DFT results

CuO8W2Y [P-1]
functional: r2SCAN shifted to the HSE06 gap
computed onset above band gap: 0.21 eV
onset of direct absorption at 10 per μm: 3.06 eV
direct absorption at 589 nm: 0.00 per μm
efficiency of an ideal solar cell 0.5 μm thick by direct absorption: 9.4 %

Ba4RhNBr2 [P2/m]
functional: r2SCAN+rVV10 shifted to the HSE06 gap
computed onset above band gap: 0.61 eV
onset of direct absorption at 10 per μm: 1.66 eV
direct absorption at 589 nm: 17 per μm
efficiency of an ideal solar cell 0.5 μm thick by direct absorption: 13.5 %

K3Ce3PuO8 [R-3m]
functional: r2SCAN+U shifted to the HSE06 gap
computed onset above band gap: 0.00 eV
onset of direct absorption at 10 per μm: 2.14 eV
direct absorption at 589 nm: 0.62 per μm
efficiency of an ideal solar cell 0.5 μm thick by direct absorption: 12.6 %

Fe2O8V3 [Cmc21]
functional: r2SCAN+U shifted to the HSE06 gap
computed onset above band gap: 0.00 eV
onset of direct absorption at 10 per μm: 1.79 eV
direct absorption at 589 nm: 12 per μm
efficiency of an ideal solar cell 0.5 μm thick by direct absorption: 28.5 %

HgZr2I4 [C2/m]
functional: r2SCAN+rVV10 shifted to the HSE06 gap
computed onset above band gap: 0.14 eV
onset of direct absorption at 10 per μm: 1.01 eV
direct absorption at 589 nm: 16 per μm
efficiency of an ideal solar cell 0.5 μm thick by direct absorption: 20.8 %

NpRbSe3Tl [P21/m]
functional: r2SCAN+rVV10 shifted to the HSE06 gap
computed onset above band gap: 0.21 eV
onset of direct absorption at 10 per μm: 2.14 eV
direct absorption at 589 nm: 9.6 per μm
efficiency of an ideal solar cell 0.5 μm thick by direct absorption: 22.0 %

Cs2OsBr5Cl [I4mm]
functional: r2SCAN+rVV10 shifted to the HSE06 gap
computed onset above band gap: 1.22 eV
onset of direct absorption at 10 per μm: 2.70 eV
direct absorption at 589 nm: 0.51 per μm
efficiency of an ideal solar cell 0.5 μm thick by direct absorption: 7.1 %

CsNdTe3Zn [Cmcm]
functional: r2SCAN+rVV10 shifted to the HSE06 gap
remark: 4f levels left out
computed onset above band gap: 0.17 eV
onset of direct absorption at 10 per μm: 2.69 eV
direct absorption at 589 nm: 0.072 per μm
efficiency of an ideal solar cell 0.5 μm thick by direct absorption: 17.1 %